DFT results

When Re substituting for Y in 2H-YCuO2 (P63/mmc) (1 in 8) is calculated with WC, the net spin magnetisation per cell is 2 Bohr magnetons and the maximum spin magnetic moment on a single atom is 1.583 Bohr magnetons. When monoclinic ZrW2MoSe3S5 (Pm, no. 6) is calculated with r²SCAN+D3(BJ), the average bond length from S to its 3 closest atoms is 2.441 Å and the average bond length from Se to its 3 closest atoms is 2.581 Å. When Ag2MnSbSe4 (Pmn21) is calculated with r2SCAN, the density of electronic states g(E) within roughly 0.4 eV on either side of the Fermi level is 0.228 states/eV per atom, the near-EF spin polarization is 19.74 %, the arithmetic mean of the Voigt and Reuss shear moduli is 7.89 GPa, the Young's modulus (Voigt–Reuss–Hill average) is 22.38 GPa, the maximum spin magnetic moment on a single atom is 4.256 Bohr magnetons and the polycrystalline Poisson's ratio ν (Hill average) is 0.417. When a sheet of InGeTe3 (R-3) (1 layer) is calculated with HSE06+D3, the ionization energy is 5.69 eV. We ran LDA on a gold-for-iron substitution (Au_Fe) (site 2 of 2) in orthorhombic iron disilicide (Cmce, no. 64) (substitution level 1/8) (remark: doubtful: it includes the strain energy of another functional's geometry) and found that its ΔE_sub is 3.44 eV. When orthorhombic TaMo11Ir4 (Immm, no. 71) (two dopants in close proximity) is calculated with PET-OMat-S (machine-learned potential), the defect pairing energy (negative when pairing is favourable) is 0.062 eV. We ran MACE-MPA-0 (machine-learned potential) on monoclinic TiV3ZnAlC2 (Cm, no. 8) and found that its formation energy is -0.52 eV atom⁻¹. When monoclinic ordered WAl0.5In0.5O4 (Cm, no. 8) is calculated with revTPSS (remark: doubtful: it includes the strain energy of another functional's geometry), the energy relative to the composition-weighted average of WAlO4 and WInO4 in their C2/m forms is 18.04 meV per atom.